First-principles data

- Pd5TlP [P4/mmm], r2SCAN structure: LAK product ρλ of resistivity and mean free path (constant mean free path, along a) 39.4 ×10⁻¹⁶ Ω m², product ρλ of resistivity and mean free path (constant mean free path, along c) 24.6 ×10⁻¹⁶ Ω m², product ρλ of resistivity and mean free path (constant mean free path, from the conductivity's mean over directions) 32.8 ×10⁻¹⁶ Ω m²
- amorphous indium-gallium oxide (1:2 In:Ga), O atom (neighbours Ga at 2.07 Å (which has 5 O), In at 2.19 Å (5 O), In at 2.24 Å (6 O), In at 2.57 Å (6 O); 1.59 Å from the defect) at an O vacancy (charge +1; the missing O was bonded to 1 In and 2 Ga; nearest metals Ga at 1.7 Å, In at 1.9 Å, Ga at 2.3 Å, In at 2.7 Å and Ga at 3.5 Å): LAK on r2SCAN geometries (remark: a learned potential made the glass; this form is never the stable one in HSE06) net s spin on the atom (in its PAW sphere) 0.012 electrons, net p spin on the atom (in its PAW sphere) 0.070 electrons
- HfO2, tetragonal, S.G. P42/nmc, 6.25% of cation sites occupied by Ti, coherent with the (111) plane of the polar phase at +3% biaxial strain, in its own most stable orientation, one SQS supercell (Hf30Ti2O64): LDA (remark: not checked against measurements; the tetragonal cell is distorted, and is tetragonal only on average) mean optical permittivity 5.23
- the reaction Ru(CH2CHCH2)2(cod)* + O* → Ru(CH2CHCH2)(CH2CCH2)(cod)* + OH* on Ru(0001), cod: 1,5-cyclooctadiene: RPBE//rev-vdW-DF2 activation barrier from the separately adsorbed reactants 1.40 eV